When Ba$_{12}$Pd$_5$Ag (#12) is calculated with r2SCAN+rVV10, the mean net atomic charge of Ba from Bader analysis is 0.80 e, the mean net atomic charge of Pd from Bader analysis is -1.65 e and the mean net atomic charge of Ag from Bader analysis is -1.37 e. We ran DFT-r2SCAN on Ni$_4$GaAl$_3$ (#146) and found that its electron occupation of the 3d subshell per nickel atom is 8.9, its normalized first moment of the occupied Ni 3d projected density of states about E$_F$ is -2.05 eV, its electron occupation of the 4s subshell per gallium atom is 1.1, its normalized first moment of the occupied Ga 4s projected density of states about E$_F$ is -7.22 eV, its electron occupation of the 4p subshell per gallium atom is 2.5 and its normalized first moment of the occupied Ga 4p projected density of states about E$_F$ is -4.10 eV. When FeNi$_5$Cu$_2$ (#139) is calculated with DFT-r2SCAN, the log-log slope of magnetic moment versus volume is 0.53 and the B is 200 GPa. We ran r2SCAN with spin–orbit coupling on KBa$_2$TcO$_6$ (#14) and found that its SOC-corrected r2SCAN band gap is 1.67 eV. When SnGeSiO$_6$ (#149) is calculated with DFT-r2SCAN, the ΔE$_{hull}$ is 63 meV per atom, the cohesive energy is 5.38 eV/atom, the crystallographic density D$_x$ is 6.06 g/cm³ and the DFT+SOC formation energy is -2.170 eV/atom. We ran DFT-r2SCAN on CoNi$_2$Ir (#8) and found that its Co spin moment magnitude (with SOC) is 2.06 Bohr magnetons, its Ir spin moment magnitude (with SOC) is 0.54 Bohr magnetons and its net spin magnetisation including spin-orbit coupling is 3.84 μB per formula unit. When KCu$_2$AsS$_3$ (#2) is calculated with DFT-r2SCAN, the electron occupation of the 3p subshell per potassium atom is 6.0, the centroid of the occupied K 3p PDOS (E$_{VBM}$ = 0) is -14.51 eV, the electron occupation of the 3d subshell per copper atom is 9.7, the centroid of the occupied Cu 3d PDOS (E$_{VBM}$ = 0) is -2.07 eV, the electron occupation of the 4s subshell per arsenic atom is 1.8 and the centroid of the occupied As 4s PDOS (E$_{VBM}$ = 0) is -11.31 eV. When Gd$_2$SiO$_4$(CO$_3$) (#2) is calculated with DFT-r2SCAN, the elastic tensor component C$_{24}$ is 8.2 GPa, the elastic tensor component C$_{25}$ is -7.9 GPa, the elastic tensor component C$_{26}$ is 14.4 GPa, the elastic tensor component C$_{34}$ is 24.4 GPa, the elastic tensor component C$_{35}$ is 0.4 GPa and the elastic tensor component C$_{36}$ is 5.1 GPa. When BaSrSnSe4 (Ama2) is calculated with DFT-r2SCAN, the r2SCAN band gap without spin-orbit coupling is 2.43 eV. When Cu$_3$In (#194) is calculated with DFT-r2SCAN, the E$_{form}$ is -0.01 eV/atom. When Mg$_2$TeS (#122) is calculated with r2SCAN+rVV10, the effective hole mass parallel to the ab plane is 4.8 m_0 and the hole effective mass along the c axis is 1.9 m_0. When rubidium hexabromouranate(V) (#148) is calculated with r2SCAN+rVV10, the volume per atom is 34.4 Å^3/atom.